Computed values

monoclinic Ca$_{3}$Y(BO$_{3}$)$_{3}$ [#8] by r2SCAN -> density 3.29 g/cm³, cohesive energy 6.58 eV/atom
NaLaGeSe4 [P21] by r2SCAN+rVV10 -> density 4.81 g/cm³, energy above competing phases 22 meV/atom, cohesive energy 4.19 eV/atom
tetragonal RbIr$_{2}$P$_{2}$ [#139] by r2SCAN -> density 8.31 g/cm³, energy above competing phases -112 meV/atom, cohesive energy 5.10 eV/atom, states at Fermi level 0.22 per eV per atom
NiAs-type PtSb [P63/mmc] by PBEsol -> density 12.77 g/cm³, states at Fermi level 0.46 per eV per atom
greenockite (cadmium sulphide) by r2SCAN -> density 4.72 g/cm³, energy above competing phases -416 meV/atom, cohesive energy 2.82 eV/atom [observed: density = 4.82 g/cm³ (300 K), cohesive energy = 128 kcal/mol]
trigonal AlGeO$_{3}$ [#162] by r2SCAN+rVV10 -> density 4.24 g/cm³, energy above competing phases 34 meV/atom, cohesive energy 5.78 eV/atom
rhombohedral potassium germanium bromide [#161] by r2SCAN+rVV10 -> density 3.45 g/cm³, energy above competing phases 23 meV/atom, cohesive energy 3.02 eV/atom
CsIrPtAs2 [I-4m2] by r2SCAN -> density 9.23 g/cm³, energy above competing phases 93 meV/atom, cohesive energy 4.33 eV/atom, states at Fermi level 0.61 per eV per atom
monoclinic La$_{5}$DyAl$_{2}$ [#11] by r2SCAN -> density 6.22 g/cm³, energy above competing phases 12 meV/atom, states at Fermi level 0.83 per eV per atom
rhombohedral sodium magnesium fluoride [#161] by r2SCAN -> density 3.05 g/cm³, energy above competing phases 11 meV/atom, cohesive energy 4.59 eV/atom [observed: NaMgF3 (neighborite, Pnma): density = 3.058 g/cm³ (X-ray density)]
orthorhombic Ba$_{2}$AuBi$_{4}$ [#38] by PBE -> density 8.82 g/cm³, energy above competing phases 55 meV/atom, cohesive energy 3.00 eV/atom, states at Fermi level 0.62 per eV per atom
monoclinic bismuth niobate [#15] by r2SCAN -> density 7.69 g/cm³, energy above competing phases 18 meV/atom, cohesive energy 5.63 eV/atom [observed: BiNbO4 (phase not stated): density = 7.297 g/cm³ (from XRD lattice parameters)]
Nb5Ge2B [I4/mcm] by r2SCAN -> density 8.29 g/cm³, energy above competing phases 71 meV/atom, cohesive energy 6.31 eV/atom, states at Fermi level 0.46 per eV per atom
cubic PdBe$_{3}$ [#223] by r2SCAN -> density 5.51 g/cm³, energy above competing phases 195 meV/atom, states at Fermi level 0.30 per eV per atom
ZrCu4In [F-43m] by r2SCAN -> density 8.75 g/cm³, cohesive energy 4.10 eV/atom, states at Fermi level 0.529 per eV per atom
orthorhombic HgICl [#63] by r2SCAN+D4 -> density 5.65 g/cm³